{"compound": "Mg10NiRh11P2", "space_group": "Cm", "method": "AM05", "near-Fermi-level density of states (DOS, window half-width ≈ 0.4 eV) [states/eV per atom]": 0.358}